## monoclinic HfO2 (space group P21/c), Sc on Hf's site next to interstitial Cu, charge +1, spin 1/2, about C1 symmetry, nucleus: Cu with 4 O at 1.90 to 1.93 Å, 1 Sc at 2.51 Å and 1 Hf at 2.59 Å, part of the defect and with the most spin
DD-PBE0 on HSE06 geometries results
remark: transition-metal guests' couplings missed their lab check; the orbital term is left out, and may be large
⁶³Cu anisotropic hyperfine constant b (A∥ = a + 2b): -255 MHz

## MgO (space group Fm-3m), Cu on Mg's site, charge 0, spin 1/2, about D4h symmetry, nucleus: Cu with 6 O at 2.03 to 2.16 Å, part of the defect and with the most spin
HSE06 results
remark: transition-metal guests' couplings missed their lab check; the orbital term is left out, and may be large
⁶³Cu anisotropic hyperfine constant b (A∥ = a + 2b): 300 MHz

## tetragonal germanium(IV) oxide, substitutional Cu impurity at the Ge site (CuGe), charge +1, spin 2, about C2v symmetry, nucleus: Cu with 6 O at 1.90 to 1.98 Å, part of the defect and with the most spin
HSE06 results
remark: transition-metal guests' couplings missed their lab check; the orbital term is left out, and may be large
⁶³Cu anisotropic hyperfine constant b (A∥ = a + 2b): -8.33 MHz